formula & case & method & remark & O 1s BE shift (initial state only) vs. mean O BE of the defect-free film [eV] & initial-state O 1s core-level binding energy shift relative to the same atom in the defect-free structure [eV] \\
\hline
amorphous InGaZnO₄ quenched at 3 K/ps & O atom (bonded to 2 Ga and 1 Zn; 2.99 Å from the defect) at an O vacancy (charge +2; the missing O was bonded to 1 In, 1 Ga and 2 Zn; nearest metals Zn at 2.2 Å, In at 2.5 Å, Ga at 2.7 Å, Zn at 3.0 Å and In at 3.5 Å) & DFT-r2SCAN & not checked against measurements; a learned potential made the glass; includes a lasting rearrangement of the glass; without the cell's charged background, about 0.2 eV higher per unit of positive charge; with the core hole its sign may differ & 0.63 & 0.46 \\